Computed values

When an N atom (bonded to 2 C and Ta; one of 3 alike) of gaseous (tert-butylimido)tris(diethylamido)tantalum (Ta(NtBu)(NEt2)3) (isolated gas-phase molecule) is calculated with r²SCAN+rVV10, the bonded N–C distance is 1.46 Å and the bonded N–Ta distance is 2.00 Å.
When an N atom (bonded to 2 C and Si; one of 4 alike) of gaseous tetrakis(dimethylamino)silane (Si(NMe2)4) (isolated gas-phase molecule) is calculated with r²SCAN+rVV10, the bonded N–C distance is 1.45 Å and the bonded N–Si distance is 1.72 Å.
We ran r²SCAN+rVV10 on an N atom (in C6H18HfN3; bonded to 2 C and Hf; one of 2 alike) of the adsorbed product of the step Hf(NMe2)4 → Hf(NMe2)3* + NMe2* on bare GaAs(110) (coverage 0.74 per nm²) (remark: the product may have lower forms) and found that its bonded N–C distance is 1.45 Å, its bonded N–Hf distance is 1.99 Å and its height z (z = 0 at the top heavy atom of the adsorbate-free surface) is 2.7 Å.
We ran r²SCAN+rVV10 on an N atom (in C7H13N2Zr; bonded to 2 C and Zr; accepting an H bond from N) of the adsorbed product of the step N-Zr(C5H5)(NMe2)2* + NH3 → N-Zr(C5H5)(NH2)(NMe2)* + HNMe2 (earlier: ZrCp(NMe2)3 binds at N-H and loses NMe2 as HNMe2) on β-Si3N4(0001) surface with 6.0 NH2 and 6.0 NH groups per nm² (adsorbed at a surface density of 0.67 × 10¹⁴ per cm²) (remark: the product may have lower forms) and found that its bonded N–C distance is 1.45 Å, its bonded N–Zr distance is 2.09 Å, its H···acceptor distance of the hydrogen bond accepted from N is 2.22 Å and its height z (z = 0 at the top heavy atom of the adsorbate-free surface) is 2.6 Å.
When an N atom (bonded to C and Mo; one of 2 alike) of gaseous bis(tert-butylimido)bis(dimethylamido)molybdenum (Mo(NtBu)2(NMe2)2) (isolated gas-phase molecule) is calculated with r²SCAN+rVV10, the bonded N–C distance is 1.44 Å and the bonded N–Mo distance is 1.76 Å.
When an N atom (bonded to 3 C, and to Ru of the surface) of intact adsorbed NMe3 on bare Ru(0001) (coverage 0.99 per nm²) is calculated with r²SCAN+rVV10, the bonded N–C distance is 1.48 Å, the adsorbate–substrate bond distance d(N–Ru) is 2.29 Å and the height z (z = 0 at the top heavy atom of the adsorbate-free surface) is 2.4 Å.
We ran r²SCAN+rVV10 on an N atom (in C2H6N; bonded to 2 C, and to 2 Ir of the surface) of the adsorbed product of the step Hf(NMe2)4 → Hf(NMe2)3* + NMe2* on bare Ir(111) (coverage 0.98 per nm²) (remark: the product may have lower forms) and found that its bonded N–C distance is 1.47 Å, its closest N–Ir contact distance to the surface is 2.10 Å, its length of the longest bond from nitrogen to surface iridium is 2.22 Å and its height z (z = 0 at the top heavy atom of the adsorbate-free surface) is 1.8 Å.
When an N atom (in C4H13N2Si; bonded to 2 C and Si; accepting an H bond from O) of the adsorbed product of the step O-H* + SiH(NMe2)3 → O-SiH(NMe2)2* + HNMe2 on a-SiO2 with OH coverage of 4.1 nm⁻² (adsorbed at a surface density of 0.69 × 10¹⁴ per cm²) is calculated with r²SCAN+rVV10 (remark: one small patch, and a learned potential made the glass; the surface is metastable, as it has a lower form; the product may have lower forms), the bonded N–C distance is 1.47 Å, the bonded N–Si distance is 1.76 Å, the H···acceptor distance of the hydrogen bond accepted from O is 1.63 Å and the height z (z = 0 at the top heavy atom of the adsorbate-free surface) is 0.6 Å.
We ran r²SCAN+rVV10 on an N atom (bonded to 2 C, and to Zn of the surface) of intact adsorbed pyridine on a-InGaZnO4 with OH coverage of 6.9 nm⁻² (adsorbed at a surface density of 0.86 × 10¹⁴ per cm²) (remark: one small patch, and a learned potential made the glass; the surface is metastable, as it has a lower form; a bond of the surface opens) and found that its bonded N–C distance is 1.34 Å, its adsorbate–substrate bond distance d(N–Zn) is 2.08 Å and its height z (z = 0 at the top heavy atom of the adsorbate-free surface) is 0.3 Å.
We ran r²SCAN+rVV10 on an N atom (bonded to 3 C, and to Si of the surface) of intact adsorbed NMe3 on bare Si(100) in the p(2×2) buckled-dimer reconstruction (adsorbed at a surface density of 0.85 × 10¹⁴ per cm²) and found that its bonded N–C distance is 1.49 Å, its adsorbate–substrate bond distance d(N–Si) is 1.98 Å and its height z (z = 0 at the top heavy atom of the adsorbate-free surface) is 1.5 Å.
When an N atom (in C2H6N; bonded to 2 C, and to Ti of the surface) of the adsorbed product of the step Hf(NMe2)4 → Hf(NMe2)3* + NMe2* on clean rutile TiO2(110) surface (adsorbed at a surface density of 0.87 × 10¹⁴ per cm²) is calculated with r²SCAN+rVV10 (remark: the product may have lower forms), the bonded N–C distance is 1.45 Å, the adsorbate–substrate bond distance d(N–Ti) is 1.89 Å and the height z (z = 0 at the top heavy atom of the adsorbate-free surface) is 0.9 Å.
When an N atom (in C5H15N2Si; bonded to 2 C and Si) of reacted SiMe2(NMe2)2 (split into C5H15N2Si (on W) and CH3 (on W)) on bare (110)-oriented tungsten surface (adsorbed at a surface density of 0.88 × 10¹⁴ per cm²) is calculated with r²SCAN+rVV10 (remark: other products may be lower), the bonded N–C distance is 1.45 Å, the bonded N–Si distance is 1.74 Å and the height z (z = 0 at the top heavy atom of the adsorbate-free surface) is 3.6 Å.
We ran r²SCAN+rVV10 on an N atom (in C6H18N3Sn; bonded to 2 C and Sn) of the adsorbed product of the step O-H* + Sn(NMe2)4 → O-Sn(NMe2)3* + HNMe2 on hydroxyl-covered wurtzite-type ZnO(0001) bearing 5.6 bridge-bonded OH groups per square nanometer (adsorbed at a surface density of 0.92 × 10¹⁴ per cm²) (remark: the slab has an unscreened polarization field; the product may have lower forms) and found that its bonded N–C distance is 1.44 Å, its bonded N–Sn distance is 2.03 Å and its height z (z = 0 at the top heavy atom of the adsorbate-free surface) is 3.3 Å.